1. rhombohedral NaLaOSe (11-20) surface (#160), slab thickness = 6.0 Å: DFT-PBE CBM depth below vacuum 2.51 eV
2. GaSb, (110) film, about 9 Å thick, with As for the outermost Sb: DFT-PBEsol CBM depth below vacuum 4.09 eV
3. GeSb2Se2Te2, atomically thin sheet: DFT-r2SCAN (remark: doubtful) CBM depth below vacuum 4.00 eV
4. rock-salt BaSe (Fm-3m), (001) surface, 13.1 Å film: DFT-PBEsol CBM depth below vacuum 2.49 eV; vs experiment: BaSe (cubic, Fm-3m): electron affinity 0.95 eV (298 K)
5. GeSSe (P2/m), sheet, 3 layers: DFT-r2SCAN CBM depth below vacuum 5.83 eV
6. tetragonal HfTiO4 (100) surface (#119), slab thickness = 5.8 Å: PBEsol+U CBM depth below vacuum 3.66 eV
7. chalcopyrite CuAlTe2 (110) surface, slab thickness = 8.5 Å: DFT-HSE06 CBM depth below vacuum 4.01 eV
8. HfSSe (R3m), sheet, 2 layers: PBE+D3(BJ) (remark: doubtful) CBM depth below vacuum 5.84 eV
9. orthorhombic Sc2GaN3 (010) surface (#71), slab thickness = 8.9 Å: DFT-PBE CBM depth below vacuum 3.12 eV
10. SnSiO4 (Cmmm), (010) surface, 6.5 Å film: HSE06@PBE CBM depth below vacuum 5.69 eV
11. rhombohedral In4GaAs5 (11-20) surface (#160), slab thickness = 8.5 Å: DFT-r2SCAN CBM depth below vacuum 3.92 eV
12. tetragonal BiOCl (P4/nmm), sheet, 1 layer: r2SCAN+D4 CBM depth below vacuum 4.57 eV
13. rutile (TiO2), (001) face, slab thickness = 5.9 Å: DFT-PBEsol CBM depth below vacuum 4.15 eV; vs experiment: TiO2 (rutile, P42/mnm): electron affinity 4 eV (single crystal, derived from Au barrier height, assuming effective mass 9 m0, Au Schottky barrier)
14. rhombohedral InBP2 (11-20) surface (#160), slab thickness = 3.6 Å: r2SCAN+SOC CBM depth below vacuum 4.14 eV
15. monoclinic Bi2Sb2SeTe5 (#6), atomically thin sheet, 3L: PBE+D3(BJ) (remark: doubtful) CBM depth below vacuum 4.58 eV
16. CdO, (110) slab, with a thickness of about 14 Å: HSE06@PBE CBM depth below vacuum 5.79 eV